Computed values

Calculations on CoCu3 (Cmmm, orthorhombic) with EAM (force field) yield a lowest Γ-point phonon frequency excluding acoustic modes (imaginary reported as negative) of -74.77 1/cm.

With GGA-PBEsol, we obtain for ordered Sn0.25Si0.75C (Cm, monoclinic) a lowest Γ-point phonon frequency excluding acoustic modes (imaginary reported as negative) of 151.9 1/cm.

Calculations on coesite (SiO2) (C2/c) (-1.5% biaxial strain in the (001) plane) with GGA-PBEsol yield a lowest Γ-point phonon frequency excluding acoustic modes (imaginary reported as negative) of 79.63 1/cm.

Calculations on ordered Cd0.5Zn0.5Se (R3m, rhombohedral) (biaxially strained by +4.5% in the (0001) plane, cell otherwise fixed) with GGA-PBEsol yield a lowest Γ-point phonon frequency excluding acoustic modes (imaginary reported as negative) of 45.93 1/cm.

With PBE+D3(BJ), we obtain for ordered Zn0.25Cd0.75Se (I-42m, tetragonal) (-2.4% axial strain along [110] at fixed cross-section) a lowest Γ-point phonon frequency excluding acoustic modes (imaginary reported as negative) of 29.91 1/cm.

With PET-OMat-S (machine-learned potential), we obtain for ordered Ta0.5Nb0.5C (P-6m2, hexagonal) a lowest Γ-point phonon frequency excluding acoustic modes (imaginary reported as negative) of 140.8 1/cm.

Calculations on cubic perovskite BaZrO3 (under biaxial strain of +4.5% in the (001) plane) with MACE-MPA-0 (machine-learned potential) yield a lowest Γ-point phonon frequency excluding acoustic modes (imaginary reported as negative) of -132.1 1/cm.

Calculations on BiCrO3 (R32, rhombohedral) with GGA-PBEsol yield a lowest Γ-point phonon frequency excluding acoustic modes (imaginary reported as negative) of 80.49 1/cm.

Calculations on ordered Mg0.5Zn0.5O (R-3m, rhombohedral) (under biaxial strain of +1.5% in the (0001) plane) with rigid-ion Morse (force field) yield a lowest Γ-point phonon frequency excluding acoustic modes (imaginary reported as negative) of 184.2 1/cm.

With GFN1-xTB (tight binding), we obtain for SnSi4C5 (R3m) (at 3 GPa) a lowest Γ-point phonon frequency excluding acoustic modes (imaginary reported as negative) of 87.38 1/cm.

With MACE-MPA-0 (machine-learned potential), we obtain for AuIn4 (Ccce, orthorhombic) a lowest Γ-point phonon frequency excluding acoustic modes (imaginary reported as negative) of 32.30 1/cm.

Calculations on CuZnO2 (P3m1, trigonal) with SevenNet-0 (machine-learned potential) yield a lowest Γ-point phonon frequency excluding acoustic modes (imaginary reported as negative) of 68.77 1/cm.